Simulation summary

a-SiO2–manganese interface / r2SCAN meta-GGA (remark: a learned potential made the glass) / effective work function: 4.237 eV / work function of the parted electrode: 4.372 eV / unrelaxed work of separation: 1.299 J/m²
dysprosium dihydride (111)/silicon(110) interface / r2SCAN+rVV10 (remark: this method failed a lab check: work of separation) / work of separation: 2.07 J/m²
I4/mcm Hf2Ge(101) on P-3m1 BaMg2Bi2(0001) / r2SCAN+rVV10 with HSE06 band edges (remark: this method failed a lab check: a barrier's change between two metals on one substrate) / electron barrier: 0.36 eV
TiW(100) [bcc (100)] on an OsAs2(101) substrate / r2SCAN+rVV10 with HSE06 band edges (remark: this method failed a lab check: a barrier's change between two metals on one substrate) / electron barrier: 0.55 eV / hole barrier: 0.70 eV
Co(0001) on CaMoO4(112) (scheelite structure) / r2SCAN+rVV10 (remark: the interface didn't stay intact; this method failed a lab check: a work of adhesion's change between two substrates) / work of separation: 1.09 J/m² / work of adhesion (at most twice the metal's surface energy): 1.09 J/m² / contact angle: 125 degrees
P63/mmc YCuO2(11-20) on P4/nmm PrOI(001) / r2SCAN+rVV10 with HSE06 band edges (remark: 4f levels left out) / valence offset (film less substrate): 2.31 eV / conduction offset (film less substrate): 1.92 eV
nickel monoaluminide (110) on a strontium bismuth tantalate (110) substrate / r2SCAN+rVV10 with HSE06 band edges (remark: this method failed a lab check: a barrier's change between two metals on one substrate) / electron barrier: 0.35 eV / hole barrier: 3.38 eV
Nb3Be on amorphous SiO2 / r2SCAN with HSE06 band edges (remark: a learned potential made the glass; doubtful) / hole barrier: 5.124 eV
interface between thallium(0001) and magnesium tungstate (010) / r2SCAN+rVV10 / spacing: 2.84 Å
a-HfSiO4–crystalline Ru3Ta interface, with 2 interfacial O atoms per nm² / r2SCAN meta-GGA (remark: a learned potential made the glass) / work function of the parted electrode: 4.844 eV / unrelaxed work of separation: 1.738 J/m²
P6422 TaSi2(0001) on P-3m1 CaMg2Sb2(0001) / r2SCAN+rVV10 (remark: this method failed a lab check: work of separation) / work of separation: 1.69 J/m²
iridium oxide (110) on a CuPN2(101) substrate / r2SCAN+rVV10 with HSE06 band edges (remark: this method failed a lab check: a barrier's change between two metals on one substrate) / electron barrier: 2.01 eV / hole barrier: 1.28 eV
Rb2PtC2(10-10)/strontium titanate (110) interface / r2SCAN+rVV10 / work of separation: 0.51 J/m² / shortest distance across: 2.68 Å / interface dipole: -1.93 eV
cesium zirconium chloride (100)/Sr4P2O(001) heterointerface / r2SCAN+rVV10 with HSE06 band edges / valence offset (film less substrate): -3.52 eV / conduction offset (film less substrate): -0.50 eV
NiGe(212)/Ge(001) interface with Ga substituted for Ge, 1.55×10¹⁴ per cm² / r2SCAN meta-GGA (remark: the Fermi level reaches a band edge; an idealized interface; this method failed its lab check) / electron barrier: 0.36 eV / hole barrier: 0.00 eV
TiIr/c-BN(001) / r2SCAN with HSE06 band edges (remark: this method failed its lab check) / electron barrier: 3.34 eV / hole barrier: 2.44 eV
magnesium aluminate (110)/RbO(001) heterointerface / r2SCAN+rVV10 with HSE06 band edges / valence offset (film less substrate): -3.92 eV / conduction offset (film less substrate): -0.15 eV
Al0.25Ga0.75Sb/GaAs0.3125Sb0.6875 on In0.9375Ga0.0625As(001) / HSE06 + spin-orbit coupling / electron barrier from the first layer into the second: -0.503 eV / hole barrier from the first layer into the second: 0.004 eV / computed first layer's gap: 0.914 eV / computed second layer's gap: 0.414 eV
interface between sodium(110) and TaN-ended ditantalum nitride (11−21) / r2SCAN+rVV10 / work of separation: 1.10 J/m² / work of adhesion (at most twice the metal's surface energy): 0.53 J/m² / contact angle: 0 degrees / spacing: 2.62 Å
monoclinic molybdenum dioxide (100) on a barium magnesium niobate (0001) substrate / r2SCAN+rVV10 with HSE06 band edges (remark: this method failed a lab check: a barrier's change between two metals on one substrate) / electron barrier: 2.16 eV / hole barrier: 2.10 eV
cadmium tin phosphide (100)/AlGaAs2(001) [zincblende (100)] heterointerface, coincidence cell 4 / r2SCAN+rVV10 (remark: not checked against measurements) / valence offset (film less substrate): -0.11 eV / conduction offset (film less substrate): -0.65 eV
rock-salt niobium nitride (100)/AgYTe2(001) interface / r2SCAN+rVV10 (remark: this method failed a lab check: work of separation) / work of separation: 0.97 J/m²
β-Al0.25In0.25Ga1.5O3/β-Al0.25Ga1.75O3 on β-Ga2O3(010) / a dielectric-dependent hybrid + spin-orbit coupling (remark: this method failed a lab check: barrier for holes) / hole barrier from the first layer into the second: -0.010 eV
cubic germanium telluride (100)/cubic carbon(111) heterointerface / r2SCAN+rVV10 with HSE06 band edges / valence offset (film less substrate): 1.07 eV / conduction offset (film less substrate): -3.96 eV